| compound | space group | system | theory | remark | result |
|---|---|---|---|---|---|
| SnO | - | isolated sheet, +1% equibiaxial in-plane strain | GGA-PBEsol | - | energy relative to the unstrained cell 1.339 meV/atom; mean in-plane stress, positive in tension 0.741 N/m |
| MnTe | P6₃/mmc, hexagonal | biaxial ε∥ = -1.2%, (0001) plane | PET-OMat-S (machine-learned potential) | doubtful: it relaxed to a cell whose proportions differ from the given one's by over 8% | energy relative to the unstrained cell 1.308 meV/atom; mean in-plane stress, positive in tension -0.560 GPa |
| Hg₆ZnSeTe₆ | R3m, rhombohedral | +2% strain along [0001], no Poisson relaxation | optB88-vdW | - | energy relative to the unstrained cell 3.083 meV/atom; uniaxial stress, positive in tension 1.401 GPa |
| AlB₂N₃ | Cm, monoclinic | uniaxial [001] strain of +2% | GGA-PBEsol | - | energy relative to the unstrained cell 1.367 meV/atom; uniaxial stress, positive in tension 2.898 GPa |
| ZnIn₆GeN₈ | P3m1, trigonal | strained +2.25% in shear between [11̄00] and [0001] | GFN1-xTB (tight binding) | - | energy relative to the unstrained cell 0.587 meV/atom; shear stress 0.510 GPa |
| GeSi₂O₆ | C2, monoclinic | uniaxial [001] strain of +2% | rigid-ion Morse (force field) | - | energy relative to the unstrained cell 1.267 meV/atom; uniaxial stress, positive in tension 1.457 GPa |
| AuCu₃Sn₄ | P3̄m1, trigonal | strained +3.6% in shear between [112̄0] and [11̄00] | PET-MAD-S 1.6 (machine-learned potential) | - | energy relative to the unstrained cell 1.411 meV/atom; shear stress 0.626 GPa |
| 18R-ZnS | - | +1.5% (0001) biaxial strain, out-of-plane dimension fixed | Stillinger-Weber (force field) | - | energy relative to the unstrained cell 4.316 meV/atom; mean in-plane stress, positive in tension 2.250 GPa |
| ordered Ga₀.₇₅Al₀.₂₅N | P4̄3m, cubic | uniaxial [111] strain of +1% | GFN1-xTB (tight binding) | - | energy relative to the unstrained cell 0.657 meV/atom; uniaxial stress, positive in tension 1.659 GPa |
| GeSi₂N₄ | Cc, monoclinic | uniaxial [010] strain of +1% | SevenNet-0+D3(BJ) (machine-learned potential) | - | energy relative to the unstrained cell 1.063 meV/atom; uniaxial stress, positive in tension 3.361 GPa |
| ordered Mg₀.₅Zn₀.₅O | Cm, monoclinic | +4.5% strain along [001], no Poisson relaxation | PW91 | doubtful: it includes the strain energy of another functional's geometry | energy relative to the unstrained cell 11.53 meV/atom |
| h-BN | P63/mmc | +1.2% biaxial strain in the (0001) plane | rev-vdW-DF2 | - | energy relative to the unstrained cell 8.198 meV/atom; mean in-plane stress, positive in tension 12.23 GPa |
| Tl₃SbS₃ | R3m, rhombohedral | strained +4.5% in shear between [0001] and [11̄00] | SevenNet-0 (machine-learned potential) | - | energy relative to the unstrained cell 0.434 meV/atom; shear stress 0.107 GPa |
| ordered Mg₀.₂₅Cd₀.₇₅Se | Amm2, orthorhombic | uniaxial [100] strain of +1.5% | MACE-MPA-0+D3(BJ) (machine-learned potential) | - | energy relative to the unstrained cell 0.682 meV/atom; uniaxial stress, positive in tension 0.515 GPa |
| W₃AlC₂ | P6₃/mmc, hexagonal | +2.25% (0001) biaxial strain, out-of-plane dimension fixed | LDA | doubtful | energy relative to the unstrained cell 21.41 meV/atom |
| ordered Ta₀.₅Nb₀.₅P | Pmm2, orthorhombic | uniaxial [010] strain of +2% | GGA-PBEsol | - | energy relative to the unstrained cell 5.012 meV/atom; uniaxial stress, positive in tension 5.209 GPa |
| rock-salt GeTe | - | biaxial ε∥ = -1.5%, (001) plane | MACE-MPA-0 (machine-learned potential) | - | energy relative to the unstrained cell 5.776 meV/atom; mean in-plane stress, positive in tension -2.367 GPa |
| PbO | - | isolated sheet, +1.5% in-plane uniaxial strain perpendicular to the shortest lattice vector | LDA | - | energy relative to the unstrained cell -0.041 meV/atom; uniaxial stress, positive in tension -0.069 N/m |
| paraelectric LiNbO₃ | R3̄c, rhombohedral | biaxial ε∥ = +3%, (0001) plane | GGA-PBEsol | - | energy relative to the unstrained cell 15.09 meV/atom; mean in-plane stress, positive in tension 7.203 GPa |
| cubic perovskite LaAlO₃ | - | biaxial ε∥ = +3%, (111) plane | PBE+D3(BJ) | - | energy relative to the unstrained cell 26.11 meV/atom; mean in-plane stress, positive in tension 12.34 GPa |
| CrO₃ | Ama2, orthorhombic | uniaxial [001] strain of -1.5% | LDA | - | energy relative to the unstrained cell 0.168 meV/atom; uniaxial stress, positive in tension -0.233 GPa |
| BaSnS2 | P21/c | +2% uniaxial strain along [010], other dimensions held | MACE-MPA-0 (machine-learned potential) | - | energy relative to the unstrained cell 1.304 meV/atom; uniaxial stress, positive in tension 0.663 GPa |
| Na2Sb2TeSe3 | Pm | -1% biaxial strain in the (001) plane | GGA-PBEsol | - | energy relative to the unstrained cell 1.449 meV/atom; mean in-plane stress, positive in tension -0.784 GPa |
| CdSnGe₂O₇ | C2, monoclinic | biaxial ε∥ = -0.8%, (001) plane | MACE-MPA-0+D3(BJ) (machine-learned potential) | - | energy relative to the unstrained cell 0.788 meV/atom; mean in-plane stress, positive in tension -1.207 GPa |